DFT results

According to scalar-relativistic r²SCAN, an isolated pair of neutral C and Si atoms (lowest electronic state found, relative to the separate atoms) (remark: not checked against measurements) has an energy relative to the separated atoms at R = 0.3 Å of 917.9 eV, an energy relative to the separated atoms at R = 0.35 Å of 639.5 eV, an energy relative to the separated atoms at R = 0.4 Å of 453.9 eV, an energy relative to the separated atoms at R = 0.45 Å of 328.3 eV, an energy relative to the separated atoms at R = 0.5 Å of 242.1 eV and an energy relative to the separated atoms at R = 0.6 Å of 139.5 eV.
According to ωB97M-V//ωB97X-D3(BJ), the electron-attachment-induced dissociation of P$_2$H$_4$ gas into the PH$_2$⁻ anion and neutral PH$_2$ (parent molecule: diphosphane) (remark: not checked against measurements) has a thermodynamic threshold energy at 0 K of 1.23 eV.
According to optB88-vdW//rev-vdW-DF2, MoCl$_5$* + Si(CH$_3$)$_3$* → MoCl$_4$* + SiCl(CH$_3$)$_3$* on Mo(110) (remark: this method puts whole depositions too far uphill) has a reaction energy relative to isolated adsorbed species, without coadsorbate interactions of 0.04 eV.
According to a mean-field microkinetic model on rev-vdW-DF2 (worse than guessing on published processes), thermal ALD of Rh on Rh(111) using Rh(acac)(cod) and N$_2$O (doses: 10 Pa for 2 s then 100 Pa for 10 s, with 5 s purges, acac: acetylacetonate, cod: 1,5-cyclooctadiene) (remark: this model missed its lab check; the model has no sink for the precursor's carbon, so any that stays limits growth; no sign that the precursor is stable; rests on which adsorbates are assumed to crowd each other; the precursor may go on decomposing, so the real window may end far lower; the film may be impure) has an atomic layer deposition window, upper temperature (scanned 50–400 °C) of 400 °C.
According to r2SCAN, an O atom (neighbours Ga at 1.87 Å (which has 4 O), In at 2.02 Å (4 O), Zn at 2.17 Å (4 O); 1.84 Å from the defect) at an O vacancy (charge +2; the missing O was bonded to 1 In, 2 Ga and 1 Zn; nearest metals Ga at 1.9 Å, Ga at 2.0 Å, Zn at 2.1 Å, In at 2.5 Å and Zn at 3.7 Å) in low-density non-crystalline InGaZnO$_4$ (mass density 5.24 g/cm³) (remark: such values missed their lab check; a learned potential made the glass; includes a lasting rearrangement of the glass; the sign means little, as η is near 1) has a ¹⁷O quadrupolar coupling constant C_Q of 5.65 MHz and an EFG asymmetry parameter η of 0.93.
At the PBEsol level, perovskite (SrTiO$_3$)_8 containing 2 Sr-site Y and 2 Ti-site Al (SG P1, 1 SQS cell, unstressed, pc axes a ≤ b ≤ c) (remark: the same calculation in r2SCAN+rVV10 missed its lab check; the cell is polar, so this may be a frozen ferroelectric's response; omits the quantum motion that keeps real SrTiO3 non-polar) shows an a-axis soft-mode frequency of 117 cm^-1, a polar soft-mode frequency ω$_{SM}$ along b of 69 cm^-1, a frequency of the c-polarised soft phonon of 69 cm^-1, a soft-mode fraction of the ionic dielectric constant along a of 0.11, a ratio of the soft-mode dielectric strength to the ionic permittivity along b of 0.12 and a soft-mode fraction of the ionic dielectric tensor component ε$_{ion}$,cc of 0.25.
At the LAK ΔSCF on r²SCAN geometries level, a Hf atom (bonded to 7 O at 2.06 to 2.35 Å and 1 N at 2.68 Å; 2.7 Å into the monoclinic HfO2(010) from the electrode's outer plane) in a stack of monoclinic HfO2(010) between TiN(001) electrodes (remark: atoms' shifts narrowly missed their lab check; one small model of the interface; the stack has a lower, rebuilt form; a final state screened by an electron from the metal, up to 1 eV under the poorly screened one; the oxide's binding energies are probably too high) shows a ΔBE (Hf 4f, Fermi-referenced solid minus vacuum-referenced HfF$_4$ gas) of -7.60 eV.
According to rev-vdW-DF2, an ordered monolayer of the thiol C11H25NS (R-SH → RS* + ½ H2, R = 11-aminoundecyl) on clean gold (111) surface (Γ = 3.92 molecules nm⁻², 2/cell) (remark: this kind of calculation missed its lab check; without the metal adatoms that real thiolates bind; such changes were mostly too negative; without the herringbone reconstruction) has a work function shift ΔΦ on coating of -1.15 eV.
According to PBEsol, antipolar orthorhombic (Pbca) ZrO2 with Gd on 6.25% of the cation sites, Sc on 6.25% of the cation sites and compensating vacancies on 3.12% of the O sites (stress-free, one quasi-random Zr28Gd2Sc2O62 cell) (remark: not checked against measurements; a more distorted form of the stress-free polar phase is lower) has an energy above the polar orthorhombic phase (Pca2_1) of -4.0 meV per formula unit.
According to LDA on PBEsol geometries, randomly located carbon interstitial defects (C_i) in NiAl (Pm$\bar{3}$m, no. 221) (concentration of 6.1 per 100 lattice sites, starting from the MLIP-selected site) (remark: the interstitials may not be on their most stable site; many interstitials left their starting site) has a g(E$_F$), electronic density of states per atom at the Fermi level of 0.36 states/(eV atom).
At the PBEsol level, tetragonal (P42/nmc) Hf0.5Zr0.5O2 with Y on 9.38% of the cation sites and P on 9.38% of the cation sites (stress-free, one quasi-random Hf13Zr13Y3P3O64 cell) (remark: not checked against measurements; the tetragonal cell is distorted, and is tetragonal only on average) shows a one third of the trace of the optical dielectric tensor of 5.01.
According to r²SCAN with HSE06 band edges, $\mathrm{Cl_{F}}$ in rutile MgF$_2$ (remark: the host's gap may be too narrow) has a donor level (+1/0) above E$_v$ of 1.64 eV and a donor level (+1/0) below E$_c$ of 7.83 eV.
At the r²SCAN ΔSCF on r²SCAN+rVV10 geometries level, an O atom (in a molecule with no bond to the surface; bonded to H and C; accepting an H bond from O, donating an H bond to O) of intact adsorbed MeOH on amorphous SiO2 with 4.1 OH per nm² (coverage 0.69 per nm²) (remark: not checked against measurements; one small patch, and a learned potential made the glass; the surface is metastable, as it has a lower form) shows an O 1s core-level shift relative to O bonded to H and C in gas-phase methanol of -0.33 eV, an initial-state part of the O 1s shift (relative to O bonded to H and C in gaseous MeOH) of 0.96 eV and a final-state (screening) part of the O 1s shift (relative to O bonded to H and C in gaseous MeOH) of -1.29 eV.
According to r2SCAN, a Zn atom (bonded to 4 O; 3.36 Å from the defect) at interstitial H (charge -1; as H on metal; nearest metals Zn at 1.6 Å, Zn at 1.7 Å, In at 2.6 Å, Ga at 2.9 Å and Zn at 3.2 Å) in amorphous phase of In-Ga-Zn-O with 2:1:1 cation stoichiometry (remark: such values missed their lab check; a learned potential made the glass; usually not the lowest form at this charge; includes a lasting rearrangement of the glass) has a ⁶⁷Zn quadrupolar coupling constant C_Q of 16.3 MHz and an EFG asymmetry parameter η of 0.22.
According to r²SCAN+rVV10, the reaction SiH2Cl* → SiH2* + Cl* (decomposition of an adsorbed fragment; the group's Cl moves to a surface Si atom that is three or more bonds from its site, and its Si atom bonds to a surface Si atom that is two bonds from its site) at the two atoms of one dimer (Si-SiH2Cl and Si-Cl) on otherwise clean Si(001)-(2×1) with one subsurface P atom directly below the reaction site (2.36 nm² surface cell) has a TS distance between the Cl and Si atoms that become bonded of 2.54 Å, a d(Si–Si) at the TS (bond formed) of 3.12 Å, a R(Si-Cl) in the transition-state geometry, bond broken of 2.31 Å and a lower bound on the imaginary frequency of the transition state of 146 cm^-1.
At the B2GP-PLYP-D3(BJ)//ωB97X-D3(BJ) level, the gas-phase dissociative electron attachment e⁻ + (SiF3)2O → SiF3OSiF2 + F⁻ (parent molecule: hexafluorodisiloxane) (remark: not checked against measurements) shows a thermodynamic threshold energy at 0 K of 3.61 eV.
At the r²SCAN+rVV10 level, one HF molecule in organosilicate glass (SiCOH) with one methyl group to three Si (modelled as Si30C10O55H30) (at one cell's bottleneck, centred 1.54 Å from the nearest atom of the undisturbed glass, closest contact H to O 2.21 Å) (remark: the glass is a bond-switching model) shows a hop distance over the barrier of 4.1 Å, a maximum net displacement of a glass atom in the jump over the barrier of 0.3 Å, an energy barrier for that single jump from its higher-energy side at coarser settings of 0.19 eV and an E$_{TS}$ − E(deeper site) for that single hop at coarser settings of 0.33 eV.
According to ωB97X-D3(BJ), gaseous Ge(OH)(dmamp)⁺ (doublet, cation of: (1-dimethylamino-2-methyl-2-propoxo)(hydroxo)germanium) has a Hirshfeld charge on Ge of 0.58 e, an OH group charge (Hirshfeld) of -0.07 e, a Hirshfeld charge on the 1-dimethylamino-2-methyl-2-propoxo ligand of 0.50 e, a Hirshfeld spin population on the Ge atom of 0.59, a Hirshfeld ρ$_s$(OH ligand) of 0.15 and a Hirshfeld spin population on the 1-dimethylamino-2-methyl-2-propoxo ligand of 0.25.
At the ωB97M-V//ωB97X-D3(BJ) level, an intermediate of the gas-phase ligand exchange Ga(CH3)3 + AlH3 → GaH(CH3)2 + AlH2(CH3) (singlet, with both the old and the new bonds) (remark: not checked against measurements) shows an enthalpy minus the summed enthalpies of the isolated reactants, all at 298 K of -97.8 kJ mol⁻¹.
At the optB88-vdW on rev-vdW-DF2 geometries level, an ordered monolayer of the sulfonic acid C4H10O3S (R-SO3H → RSO3* + H*, R = butyl, H* on a surface anion) on clean monoclinic HfO$_2$($\bar{1}$11) (remark: this kind of calculation missed its lab check) shows a grafting density σ with the lower energy per molecule (tested at 2.29 and 4.58) of 2.29 molecules/nm².
According to transition-state theory on HSE06-D3(BJ)//r²SCAN+rVV10, the etch step *AlF3 + *O + HF(g) + HF(g) → *AlF3-F + *O-H + HF(g) (HF splitting its H-F bond over AlF3 and O, with a second HF as the proton's relay) on fluorinated α-Al2O3(0001), with 15.3 bridging F per nm² (1.37 nm² cell) (remark: not checked against measurements; a lower path may exist; a surface atom is also pulled from its site) has a log10 k$_{ads}$→TS (s⁻¹) at 25 °C, adsorbed state as reactant of -52.8, a log10 k$_{ads}$→TS (s⁻¹) at 250 °C, adsorbed state as reactant of -25.8 and a log10 k$_{ads}$→TS (s⁻¹) at 600 °C, adsorbed state as reactant of -11.5.
At the ωB97M-V//ωB97X-D3(BJ) level, gaseous MoCl5(SMe2)⁻ (anion of: pentachloro(dimethyl sulfide)molybdenum) shows a spin degeneracy of the electronic ground state of 3.
According to PBE0-D3(BJ)//ωB97X-D3(BJ), the gas-phase ion-pair formation e⁻ + Al(OEt)3 → Al(OEt)2⁻ + OEt⁺ (rearranged) + e⁻ (remark: not checked against measurements) has a thermodynamic threshold energy at 0 K of 9.56 eV.
At the r²SCAN+rVV10 level, wurtzite AlN with Sc on 41.7% of the cation sites ((0001) film at 0% biaxial strain, one quasi-random Al28Sc20N48 cell, lowest unconstrained path found for polarization reversal in 48 formula units) shows a volume per cation at the transition state of 23.62 Å^3, a c/a ratio at the saddle point of 1.507 and a calculated band-gap energy (at the transition state) of 3.1 eV.
At the RPBE//rev-vdW-DF2 level, the reaction Ru(cymene)(tmm)* + O* → Ru(cyclo[C(CH(CH3)2)CHCHC(CH2)CHCH])(tmm)* + OH* on Ru(0001) (cymene: p-cymene, tmm: trimethylenemethane) (remark: this method puts whole depositions too far uphill) shows a reaction energy relative to isolated adsorbed species, without coadsorbate interactions of -1.60 eV.
According to r²SCAN+rVV10, lone Cr adatom on a suspended h-BN sheet, one layer thick, with one SW defect (in its adsorbed configuration, reached from the upper face) (remark: the atom heals the defect) has a Cr Bader charge of 0.24 e, a Hirshfeld spin moment of Cr of 5.39 μB, a net spin moment of 6 μB and a d$_{min}$(Cr–B) of 2.52 Å.
According to LAK + Boltzmann transport with a constant mean free path, SrNiSn$_3$ (I4mm, no. 107) (DFT-r2SCAN optimised crystal structure) (remark: the same calculation in r2SCAN missed its lab check; a component's sign depends on the scattering that is assumed) has an ordinary Hall coefficient for B ∥ a and ω$_{cτ}$ ≪ 1 at 295 K (R$_H$ < 0 for electrons) of 1.78 ×10⁻¹⁰ m³/C, a R$_H$ (ordinary, B → 0, B ∥ c, T = 295 K, negative if electron-like) of 0.232 ×10⁻¹⁰ m³/C and an ordinary R$_H$ at 295 K (low-field limit, directional average, negative if electron-like) of 1.26 ×10⁻¹⁰ m³/C.
According to r2SCAN, $\mathrm{Rh_{Ga}}$ in hexagonal GaN (net charge +2 e) has an on-site force constant of Rh along the softest direction of 18.3 eV/Å², a Rh self-force constant in the principal direction of intermediate stiffness of 20.7 eV/Å² and an on-site IFC of Rh (stiffest axis) of 20.7 eV/Å².
According to transition-state theory on optB88-vdW//r²SCAN+rVV10, MoCl5 adsorbed on a full inhibitor layer of ethanol (bound by EtOH → C2H5O* + ½ H2; 4.7 per nm²) on bare Cu(111) (1.48 nm² cell, gas at 10 Pa) (remark: not checked against measurements; the inhibitors move aside, over an unknown barrier; with estimated vibrations) has a log10 of the equilibrium site occupancy (fraction of sites) by the intact molecule at 400 °C, neglecting reactions of 0.0.
According to HSE06, the tetragonal P42/nmc phase of ZrO$_2$ with Al on 6.25% of the cation sublattice, 1.56% of O sites vacant for charge compensation and a further 3.12% vacant without compensation (relaxed lattice parameters and positions (zero stress), one Zr$_{30}$Al$_2$O$_{61}$ SQS, no configurational averaging) (remark: not checked against measurements) has a calculated band-gap energy (counting any defect levels) of 2.1 eV.
According to ωB97M-V//ωB97X-D3(BJ), SOF$_3$⁻(g) → SOF$_2$⁻(g) + F(g) (remark: not checked against measurements) has a dissociation energy (T = 0 K) of 4.15 eV.
At the transition-state theory on optB88-vdW//r²SCAN+rVV10 (no better than guessing on published processes) level, the initial uptake of HfI4 after the inhibitor (dimethylamino)trimethylsilane (100 Pa; a layer with a one-molecule gap in each cell wherever it stays) on bare Cu(111) versus amorphous HfO2 with 6.7 OH per nm² (precursor at 10 Pa) (remark: r2SCAN+rVV10 missed its lab check on sticking probabilities; first steps on ideal surfaces, not a film's selectivity; one patch of a glass that a learned potential made; this approach missed its lab check on selectivity; uptake on Cu(111) may be too high; uptake on HfO2 is rough) shows a log10 of the ratio of the uptake rate on Cu(111) to that on HfO$_2$ at 150 °C of 0.1 and a log10 of the ratio of the uptake rate on Cu(111) to that on HfO$_2$ at 250 °C of 0.8.